{"formula": "O vacancy with added H and Cl near the interface of Si4O5N2 on Si(001)", "case": "0.3 Å into the amorphous Si4O5N2 from interface 1", "xc": "HISS", "remark": "one site in one model; its depth differs with its charge; not checked against measurements", "ΔEb (positive if bound) vs. free H and Cl atoms, charge 0 in both initial and final states [eV]": 5.35, "binding energy (positive if bound) relative to a free H atom and a free Cl atom (Fermi level at the VBM of Si) [eV]": 5.35, "binding energy (positive if bound) relative to a free H atom and a free Cl atom (Fermi level at mid-gap of Si) [eV]": 5.35, "binding energy (positive if bound) relative to a free H atom and a free Cl atom (Fermi level at the CBM of Si) [eV]": 5.35}